DFT results

compound	case	method	remark	ΔEB(Zn 2p) with respect to the pristine-film Zn average [eV]
underdense amorphous InGaZnO4 of density 5.24 g/cm³	Zn atom (with a share of the trapped electrons; neighbours O at 1.93 and 1.96 Å; nearest metal In at 2.60 Å; 1.67 Å from the defect) at an O vacancy (charge 0; the missing O was bonded to 1 In, 1 Ga and 1 Zn; nearest metals Zn at 1.7 Å, In at 1.7 Å, Ga at 2.8 Å, In at 3.1 Å and Ga at 3.3 Å)	HSE06 ΔSCF on r²SCAN geometries	not checked against measurements; a learned potential made the glass	0.18